Formula & System & Functional & Remark & Result \\
\hline
bare, unpassivated (001) surface of the C54 polymorph of TiSi$_{2}$ & F atom (bonded to Si, and to Ti of the surface) of intact adsorbed SiF2, θ = 0.64 nm⁻² & r2SCAN+rVV10 & the thin slab distorts; the surface is metastable, as it has a lower form; a bond of the surface opens & bond length F-Si 1.73 Å; bond length F-Ti (to the surface) 2.14 Å; height above the adsorbate-free surface's top heavy atom 2.1 Å \\
uncovered (100) face of Si$_{0.5}$Ge$_{0.5}$, reconstructed into asymmetric dimers with primitive (2×2) periodicity & F atom (in F3Si; bonded to Si; one of 3 alike) of reacted SiF4 (split into F3Si (on Ge) and F (on Si)), θ = 0.82 nm⁻² & r2SCAN+rVV10 & one random arrangement of the alloy; other products may be lower & bond length F-Si 1.58 Å; height above the adsorbate-free surface's top heavy atom 2.4 Å \\
α-cristobalite SiO$_{2}$(101) surface with 4.9 single silanol groups per nm² & F atom (bonded to Si of the surface) of adsorbed atomic F, θ = 0.61 nm⁻² & r2SCAN+rVV10 & at best metastable, as a reacted form is lower; a bond of the surface opens & bond length F-Si (to the surface) 1.58 Å; height above the adsorbate-free surface's top heavy atom 0.6 Å \\
zircon-type hafnium silicate & La–F defect pair ($\mathrm{La_{Hf}}$–$\mathrm{F_{O}}$), charge state 0, Cs symmetry & PBEsol at r2SCAN's lattice & - & bond length F-Si (at the defect) 1.654 Å \\